Calculated properties

one-shot HSE06 on r2SCAN+rVV10 orbitals and geometries run on free-standing (-111) slab of monoclinic (P21/c) HfO2 with 5 cation layers, HF uptake: 4 per 44 Å² per face (remark: not checked against measurements; sensitive to the arrangement of H) finished: change in ionisation energy from the bare film (from the bulk band edge, mean of both faces) = -0.63 eV
DFT-r2SCAN run on boron nitride in #216, vacant N site (VN), charge state -1 (remark: such values missed their lab check) finished: initial-state N 1s binding-energy shift from the perfect crystal (mean over 4 atoms 2.5 Å from the defect's centre) = -0.74 eV, initial-state N 1s binding-energy shift from the perfect crystal (mean over 8 atoms 2.6 Å from the defect's centre) = -0.78 eV
r2SCAN+rVV10 run on Cu(111) with an adatom, reaction Cu(Me2amd)* + H(Me2amd)(g) → Cu(Me2amd)2* + 0.5 H2(g) (Me2amd = N,N'-dimethylacetamidinate) at the added Cu atom (originally bonded to 3 Cu), 1.37 nm² supercell (remark: not checked against measurements) finished: reaction energy of the ligand's uptake = -1.44 eV
HSE06-D3(BJ)//r2SCAN+rVV10 with a ωB97M-V cluster correction run on Si(110) surface with each topmost Si atom bonded to one F atom, etch step (*Si)(*SiF)2SiF + HF(g) → (*SiF)2SiF2 + *SiH (HF breaking the Si-Si back bond), cell area 1.25 nm² (remark: not checked against measurements) finished: adsorption energy before reaction (negative if bound) = -0.17 eV, reaction energy (from the separated reactants to the product) = -0.80 eV
r2SCAN with half a core hole run on amorphous InGaZnO4, O atom (of a hydroxyl; neighbours Ga at 1.88 Å (which has 4 O), Zn at 2.09 Å (5 O), Zn at 2.25 Å (5 O); H at 0.974 Å; 0.97 Å from the defect) at interstitial H (charge +1; as a hydroxyl; nearest metals Ga at 2.4 Å, Zn at 2.5 Å, Zn at 2.7 Å, Zn at 2.8 Å and Ga at 3.0 Å) (remark: such values missed their lab check; a learned potential made the glass) finished: shift of the onset of the O K-edge absorption (relative to the same atom without the defect) = 2.62 eV, shift of the centroid of the O K-edge absorption (relative to the same atom without the defect) = 1.10 eV
HSE06 + Boltzmann transport with a constant mean free path run on Ag5RbSe3 in #125, after r2SCAN structural relaxation (remark: the same calculation in r2SCAN missed its lab check; its Fermi surface is small, so slight doping could change this greatly; so anisotropic that a polycrystal's value can lie far from the mean) finished: apparent carrier density from the size of the mean Hall coefficient at 295 K = 0.00155 ×10²² cm⁻³, Hall mobility at 295 K per nm of mean free path = 14.7 cm²/(V s)
B2GP-PLYP-D3(BJ)//ωB97X-D3(BJ) run on dissociation of BCl2 into BCl and Cl in the gas phase (remark: not checked against measurements) finished: bond dissociation energy at 0 K = 3.52 eV
r2SCAN+rVV10 run on amorphous SiO_x network with stoichiometry x = 1.5 (represented by Si44O66), reaction Si-Si + NH3 → Si-NH2 + H-Si of one molecule with one Si-Si bond, at one representative 2.33 Å bond, attacked Si coordinated to 3 O and 1 Si, leaving Si coordinated to 1 O and 3 Si at 104°, 108° and 114° to that bond (remark: not checked against measurements; the glass is a bond-switching model; other bonds change too) finished: energy of the molecule beside the bond before it reacts (relative to the free gas and the empty glass) = -0.27 eV
rev-vdW-DF2 run on adlayer of tmm on Ru(10-15), 1.35 nm² cell, tmm: trimethylenemethane (remark: a forced packing, past saturation) finished: work function (4.4 per nm²) = 4.19 eV, mean Bader charge per adsorbate (4.4 per nm²) = -0.50 e, work function (5.2 per nm²) = 4.37 eV, mean Bader charge per adsorbate (5.2 per nm²) = -0.47 e
PBE0-D3(BJ)//ωB97X-D3(BJ) run on dissociative electron capture by gaseous AuBr2 to give AuBr⁻ and atomic bromine (remark: not checked against measurements) finished: thermochemical threshold energy at 0 K = 0.23 eV
transition-state theory on HSE06-D3(BJ)//r2SCAN+rVV10 run on non-crystalline SiO2 with 4.1 surface OH groups per square nanometer, (cyclopentadienyl)tris(dimethylamido)hafnium adsorbed on a full inhibitor layer of trimethoxy(phenyl)silane (bound by SiPh(OMe)3 + H* → SiC8H11O2* + CH4O; 2.1 per nm²), surface cell area 1.45 nm² (remark: not checked against measurements; one patch of a glass that a learned potential made; the slab has a lower form; with estimated vibrations) finished: Arrhenius activation energy of molecular desorption (250 °C) = 0.69 eV, log10 of the rate constant of molecular desorption in s⁻¹ (150 °C) = 10.8, log10 of the rate constant of molecular desorption in s⁻¹ (250 °C) = 12.4
PBE0-D3(BJ) on r2SCAN+rVV10 geometries run on fluorine-doped silicate glass (SiOF) with 7 at% F (Si36F8O68 supercell), reaction Si-F + H2O → Si-OH + HF of one molecule with one Si-F bond, attack at a single representative 1.58 Å bond, on a four-coordinate Si with F at 1.58 Å and O at 1.60, 1.60 and 1.63 Å, departing F bound to 1 Si (remark: the same calculation in r2SCAN+rVV10 missed its lab check on reaction energies; the glass is a bond-switching model) finished: reaction energy (from the free gas and the empty glass, with the by-product removed to the gas, negative if favourable) = 0.28 eV
RPBE//rev-vdW-DF2 run on reaction Zn(Me-amd)* → Zn* + Me-amd* on Ni(111), Me-amd: N,N'-dimethylacetamidinate (remark: this method puts whole depositions too far uphill) finished: reaction energy (each species adsorbed separately) = 0.00 eV
rev-vdW-DF2 run on Mo(CH2CCH2)Cp(CO)2 adsorbed on Mo(111) finished: net Bader charge on the adsorbate = -2.66 e, work function change on adsorption (one adsorbate per 1.55 nm²) = -0.33 eV, highest harmonic wavenumber of the adsorbate = 3165 cm-1
ωB97M-V//ωB97X-D3(BJ) run on gas-phase dissociation Ru(C6H6)2⁻ (rearranged) → Ru(C6H6)⁻ + C6H6 (remark: not checked against measurements; the ion is at best metastable; a dipole-bound anion wouldn't show in this basis) finished: dissociation energy at 0 K = 1.37 eV
r2SCAN-D4//ωB97X-D3(BJ) run on gaseous Mo(NtBu)(OH)⁻, triplet, anion of: (tert-butylimido)(hydroxo)molybdenum (remark: the singlet is spin-contaminated, so the true gap is probably about twice this) finished: electronic energy of the singlet relative to the triplet = 0.06 eV